* ZnCo2Nb (P4/mmm): r2SCAN stiffness matrix element C11 242 GPa, stiffness matrix element C12 153 GPa, stiffness matrix element C13 120 GPa, stiffness matrix element C33 240 GPa, stiffness matrix element C44 91.2 GPa, stiffness matrix element C66 119 GPa
* BaAg2SbTe4 (I222): r2SCAN+rVV10 silver 4d occupation number per atom 9.9, occupied Ag 4d band center relative to the Fermi level -4.34 eV, barium 5p occupation number per atom 6.0, occupied Ba 5p band center relative to the Fermi level -13.79 eV, antimony 5s occupation number per atom 1.8, occupied Sb 5s band center relative to the Fermi level -9.74 eV